{"formula": "hafnium oxide", "sg": "Pca21, #29", "case": "La substituting for Hf paired with Si substituting for Hf (LaHf–SiHf), charge 0, spin 1/2, about C1 symmetry, nucleus: O with 3 Hf at 2.06 to 2.12 Å, 2.56 Å from the atom with the most spin", "xc": "HSE06", "remark": "a lower, rearranged state exists; the electron may be partly the host's own", "net p spin on the atom (in its PAW sphere) [electrons]": 0.041}
{"formula": "α-alumina", "case": "F substituting for O paired with F substituting for O (FO–FO), charge +1, spin 1/2, about C2 symmetry, nucleus: O with 4 Al at 1.86 to 1.99 Å, 1.99 Å from the atom with the most spin", "xc": "HSE06", "remark": "this charge is never the stable one", "net p spin on the atom (in its PAW sphere) [electrons]": 0.059}
{"formula": "m-zirconia", "case": "F substituting for O paired with La substituting for Zr (FO–LaZr), charge +1, spin 1/2, on the O site with 3 Zr at a mean 2.09 Å, about C1 symmetry, nucleus: O with 1 O at 2.10 Å and 4 Zr at 2.22 to 2.47 Å, 2.1 Å from the atom with the most spin", "xc": "HSE06", "remark": "a lower, rearranged state exists", "net p spin on the atom (in its PAW sphere) [electrons]": 0.393}
{"formula": "aluminum nitride", "case": "O substituting for N paired with O substituting for N (ON–ON), charge +1, spin 1/2, about Cs symmetry, nucleus: O with 4 Al at 1.87 to 2.00 Å, part of the defect, 2.0 Å from the atom with the most spin, mean of 2 alike", "xc": "HSE06", "remark": "this charge is never the stable one", "net p spin on the atom (in its PAW sphere) [electrons]": 0.043}